With rev-vdW-DF2, we obtain for Cu(cyclo[CCHCHCHCH])(P(CH3)3) adsorbed on Al/Cu-terminated η2-CuAl(001) (axes b < c < a) a maximum C–C bond distance in the adsorbate of 1.49 Å.